Computed values

| compound | system | functional | remark | result |
|---|---|---|---|---|
| reaction AlH(CH3)2Cl* + CoCl* → Al(CH3)2Cl* + CoHCl* on the Al/Co-terminated CoAl(110) surface | - | RPBE//rev-vdW-DF2 | the program warned about an electronic state; the path may rise further; only an estimate, as no saddle converged | reaction barrier referenced to the separately adsorbed reactants 1.18 eV |
| dissociation of adsorbed SiH2I2 into adsorbed SiH2I and I on Cu(111) | - | rev-vdW-DF2 | not checked against measurements; an adsorbate has partly split | ΔE_rxn (species adsorbed separately) -0.06 eV |
| amorphous indium gallium zinc oxide with an atomic ratio of In:Ga:Zn = 2:1:1 | O atom (bonded to 2 In and 2 Zn; to 1 In and 3 Zn without the defect; 3.58 Å from the defect) at interstitial H (charge -1; as a hydroxyl; nearest metals Ga at 2.4 Å, In at 2.7 Å, In at 2.9 Å, Zn at 2.9 Å and In at 3.1 Å) | r2SCAN meta-GGA | such values missed their lab check; a learned potential made the glass; the structure isn't a minimum in HSE06; it may ionize in a larger cell; metals trap two of the electrons, and in HSE06 such forms are almost never as stable as charge +1; includes a lasting rearrangement of the glass | ¹⁷O QCC (C_Q) 4.01 MHz; EFG asymmetry parameter η 0.40 |
| polar orthorhombic (Pca21) HfO2 | (101) film at -2% biaxial strain | HSE06 on r2SCAN+rVV10 geometries | not checked against measurements | computed band gap 6.16 eV |